Simulation summary

* gaseous MeSO3H, name: methanesulfonic acid: ωB97M-V//ωB97X-D3(BJ) (remark: not checked against measurements) adiabatic EA with the anion optimized to a complex of weakly interacting fragments 0.11 eV
* gaseous AsH2(SiH3), name: (silyl)arsine: CCSD(T)//ωB97X-D3(BJ) (remark: not checked against measurements; the ion is at best metastable) adiabatic EA -0.45 eV, negative-ion vertical detachment energy 0.70 eV
* gaseous MnOF2, name: difluorooxomanganese: ωB97M-V//ωB97X-D3(BJ) (remark: not checked against measurements) adiabatic EA 3.10 eV
* gaseous NbCl3(SMe), name: trichloro(methanethiolato)niobium: ωB97M-V//ωB97X-D3(BJ) (remark: not checked against measurements) adiabatic EA 2.25 eV
* gaseous CH3CF(CH2)CH3: ωB97M-V//ωB97X-D3(BJ) (remark: not checked against measurements) adiabatic EA with the anion optimized to a complex of weakly interacting fragments 1.86 eV
* gaseous V(SiH3)2, name: bis(silyl)vanadium: ωB97M-V//ωB97X-D3(BJ) (remark: not checked against measurements) adiabatic EA 1.93 eV
* gaseous Hf(SiH3)Cl2, name: dichloro(silyl)hafnium: ωB97M-V//ωB97X-D3(BJ) (remark: not checked against measurements; a ground state's spin is unsure) adiabatic EA 1.34 eV
* gaseous BH(NH3), name: amminehydridoboron: CCSD(T)//ωB97X-D3(BJ) (remark: not checked against measurements; a ground state's spin is unsure; spin-contaminated; the ion is at best metastable; a dipole-bound anion wouldn't show in this basis) adiabatic EA with the anion optimized to a complex of weakly interacting fragments -0.13 eV
* gaseous IrCp(py), name: (cyclopentadienyl)(pyridine)iridium: PBE0-D3(BJ)//ωB97X-D3(BJ) (remark: not checked against measurements; the ion is at best metastable; a dipole-bound anion wouldn't show in this basis) adiabatic electron affinity (AEA) for forming the rearranged anion 0.08 eV
* gaseous GeH3(CF3), name: (trifluoromethyl)germane: ωB97M-V//ωB97X-D3(BJ) (remark: not checked against measurements; the ion is at best metastable) adiabatic EA -0.34 eV, negative-ion vertical detachment energy 1.58 eV
* gaseous Ir(C5Me5)(C2H4)2, name: bis(ethylene)(pentamethylcyclopentadienyl)iridium: B2GP-PLYP-D3(BJ)//ωB97X-D3(BJ) (remark: not checked against measurements; more diffuse functions might bind the anion more; the ion is at best metastable; a dipole-bound anion wouldn't show in this basis) adiabatic EA -0.70 eV
* gaseous CrO2(NH2), name: amidodioxochromium: ωB97M-V//ωB97X-D3(BJ) (remark: not checked against measurements) adiabatic EA 2.35 eV
* gaseous MoPhCl4, name: tetrachloro(phenyl)molybdenum: ωB97M-V//ωB97X-D3(BJ) (remark: not checked against measurements) adiabatic EA 3.93 eV
* gaseous BCl2(OiPr), name: dichloro(isopropoxy)borane: r²SCAN-D4//ωB97X-D3(BJ) (remark: not checked against measurements; the ion is at best metastable; a dipole-bound anion wouldn't show in this basis) adiabatic EA -0.12 eV
* gaseous SiFCl2Br, name: bromodichlorofluorosilane: CCSD(T)//ωB97X-D3(BJ) (remark: not checked against measurements) adiabatic EA 0.72 eV, negative-ion vertical detachment energy 2.74 eV
* gaseous Si5H12, name: neopentasilane: ωB97M-V//ωB97X-D3(BJ) (remark: not checked against measurements) adiabatic EA 0.21 eV, negative-ion vertical detachment energy 1.42 eV
* gaseous SiH2ClI, name: chloroiodosilane: r²SCAN-D4//ωB97X-D3(BJ) (remark: not checked against measurements) adiabatic EA 0.97 eV, negative-ion vertical detachment energy 2.58 eV
* gaseous CoF(CO), name: carbonylfluorocobalt: ωB97M-V//ωB97X-D3(BJ) (remark: not checked against measurements; spin-contaminated) adiabatic EA 1.43 eV
* gaseous ZrH(NHMe)3, name: hydridotris(methylamido)zirconium: ωB97M-V//ωB97X-D3(BJ) (remark: not checked against measurements; the ion is at best metastable) adiabatic EA -0.29 eV, negative-ion vertical detachment energy 0.21 eV
* gaseous SiH3Cl, name: chlorosilane: r²SCAN-D4//ωB97X-D3(BJ) (remark: this method's mean absolute error is over its lab check's limit; the ion is at best metastable) adiabatic EA -0.13 eV
* gaseous i-C3F7OCH3, name: heptafluoroisopropyl methyl ether: r²SCAN-D4//ωB97X-D3(BJ) (remark: not checked against measurements) adiabatic EA with the anion optimized to a complex of weakly interacting fragments 0.93 eV, vertical photodetachment energy of the anion (loosely associated fragments) 4.58 eV
* gaseous ZnCl(CO), name: carbonylchlorozinc: ωB97M-V//ωB97X-D3(BJ) (remark: not checked against measurements; a ligand is only loosely held, with no true bond) adiabatic EA 2.18 eV
* gaseous In(tBu), name: (tert-butyl)indium: ωB97M-V//ωB97X-D3(BJ) (remark: not checked against measurements) adiabatic EA 0.27 eV
* gaseous BH2, name: boron dihydride: B2GP-PLYP-D3(BJ)//ωB97X-D3(BJ) (remark: not checked against measurements; a ground state's spin is unsure) adiabatic EA 0.14 eV, negative-ion vertical detachment energy 0.13 eV
* gaseous HfCpMe3, name: (cyclopentadienyl)trimethylhafnium: r²SCAN-D4//ωB97X-D3(BJ) (remark: not checked against measurements; the ion is at best metastable) adiabatic EA -0.20 eV, negative-ion vertical detachment energy 0.43 eV
* gaseous NbOF, name: fluorooxoniobium: r²SCAN-D4//ωB97X-D3(BJ) (remark: not checked against measurements; a ground state's spin is unsure) adiabatic EA 1.39 eV, negative-ion vertical detachment energy 1.62 eV
* gaseous S3, name: trisulfur: PBE0-D3(BJ)//ωB97X-D3(BJ) (remark: this method's mean absolute error is over its lab check's limit) adiabatic EA 2.53 eV
* gaseous AlMe2(thf), name: dimethyl(tetrahydrofuran)aluminium: ωB97M-V//ωB97X-D3(BJ) (remark: not checked against measurements) adiabatic EA with the anion optimized to a complex of weakly interacting fragments 0.41 eV
* gaseous C2HF3, name: trifluoroethylene: ωB97M-V//ωB97X-D3(BJ) (remark: the ion is at best metastable) adiabatic EA -0.60 eV
* gaseous SiH3I, name: iodosilane: CCSD(T)//ωB97X-D3(BJ) (remark: not checked against measurements) adiabatic EA 0.31 eV, negative-ion vertical detachment energy 1.89 eV
* gaseous N2O, name: nitrous oxide: ωB97M-V//ωB97X-D3(BJ) (remark: the ion is at best metastable) adiabatic EA -0.06 eV
* gaseous GaHPh, name: hydrido(phenyl)gallium: ωB97M-V//ωB97X-D3(BJ) (remark: not checked against measurements) adiabatic EA 1.37 eV